compound  system  theory  remark  solute segregation energy, referenced to a substitutional site in bulk Cu (negative values favour segregation) [eV]
Si segregant at the Σ11 (332)[1-10] STGB in fcc Cu  substituting for Cu 2.4 Å from the boundary plane, one solute atom per 1.20 nm²  r2SCAN  this method missed its lab check  -0.15